With SCAN, we obtain for NiSi (space group Pmmn) (remark: doubtful: it includes the strain energy of another functional's geometry) an energy relative to the P213 phase of -39.20 meV per atom.
Calculations on α-cristobalite SiO2 (space group P41212) with MACE-MPA-0 (machine-learned potential) yield an energy relative to the P213 phase of -3.28 meV per atom.
With LDA, we obtain for CoSi (space group F-43m) (remark: doubtful: it includes the strain energy of another functional's geometry) an energy relative to the P213 phase of 1177 meV per atom.
With r²SCAN, we obtain for RuSi (space group P6<sub>3</sub>/mmc) (remark: doubtful: it includes the strain energy of another functional's geometry) an energy relative to the P213 phase of 245.9 meV per atom.
With GGA-PBEsol, we obtain for OsSi (space group P6<sub>3</sub>/mmc) (wurtzite starting geometry) an energy relative to the P213 phase of 868.5 meV per atom.
Calculations on HfSn (space group Pm-3m) with LDA (remark: doubtful: it includes the strain energy of another functional's geometry) yield an energy relative to the P213 phase of 195.5 meV per atom.